Simulation summary

r2SCAN on HSE06 geometries gives a fluorine–lanthanum defect pair (F_O–La_Zr) in monoclinic ZrO2 (charge +1, spin 1/2, on the O site with 3 Zr at a mean 2.09 Å, about C1 symmetry, nucleus: O with 2 Zr at 2.06 to 2.12 Å, 1 O at 2.10 Å and 1 La at 2.36 Å, with the most spin) (remark: a lower, rearranged state exists) a ¹⁷O nuclear quadrupole coupling e²Qq/h of -7.34 MHz and a Voronoi atomic spin population ρ of 0.459 electrons.
r2SCAN on HSE06 geometries gives a hafnium–hydrogen defect pair (Hf_Al–H_i) in alpha-Al2O3 [#167] (charge +1, spin 1/2, about C1 symmetry, nucleus: O with 1 H at 1.78 Å and 4 Al at 1.89 to 2.01 Å, 1.78 Å from the atom with the most spin) (remark: this charge is never the stable one) a ¹⁷O nuclear quadrupole coupling e²Qq/h of 1.52 MHz and a Voronoi atomic spin population ρ of 0.113 electrons.